DFT results

ordered Zr0.75Ti0.25Bi [Pmmn, orthorhombic] by r2SCAN+rVV10 => closest Ti–Bi contact distance 2.93 Å, closest Zr–Bi contact distance 2.98 Å
KV5Se8 [Cm, monoclinic] by r2SCAN => closest V–Se contact distance 2.40 Å, closest K–Se contact distance 3.37 Å
Ni5InSe8 [F-43m, cubic] by r2SCAN => closest Ni–Se contact distance 2.39 Å, closest In–Se contact distance 2.53 Å
La4IrAl [F-43m, cubic] by r2SCAN => smallest aluminum–aluminum separation d_min 2.91 Å, closest La–Ir contact distance 2.91 Å, closest La–Al contact distance 3.54 Å
BaMg2AgAu [I4mm, tetragonal] by r2SCAN => closest Mg–Au contact distance 2.78 Å, closest Mg–Ag contact distance 2.86 Å, closest Ba–Au contact distance 3.52 Å
LaRh12B6 [R-3m, rhombohedral] by r2SCAN => closest Rh–B contact distance 2.20 Å, closest La–Rh contact distance 3.30 Å
Ti2PtN [R-3m, rhombohedral] by r2SCAN => closest Ti–N contact distance 2.07 Å, closest Ti–Pt contact distance 2.77 Å
In8Bi [I4/mmm] by r2SCAN => smallest indium–indium separation d_min 3.26 Å, closest In–Bi contact distance 3.34 Å